We ran r2SCAN+D3(BJ)-ATM on the (100) surface of MgCu5 (C2/m) (7.8 Å film) and found that its density of states within about 0.2 eV of the Fermi level is 0.302 states/eV per atom.
We ran HSE06+D3(BJ) on a Zr-on-Ga substitution in GaS (R-3m) (on 1 of 14 sublattice sites) and found that its calculated gap between filled and empty levels is 0.859 eV, its net spin moment of the cell is 1 μB and its largest spin moment on one atom is 0.591 μB.
We ran HSE06 on a Mn-on-Fe substitution (next to 4 B, 5 Co, 3 Fe and 3 Ni) in Fe<sub>3</sub>Co<sub>4</sub>NiB<sub>4</sub> (Cm) (on 1 of 9 sublattice sites) and found that its substitution energy is -0.02 eV.
We ran r2SCAN+D4 on a Ba-on-Sr substitution in Sr<sub>2</sub>CaO<sub>3</sub> (P-3m1) (on 1 of 8 sublattice sites) and found that its calculated widest gap near the Fermi level is 3.589 eV and its calculated gap between filled and empty levels is 3.589 eV.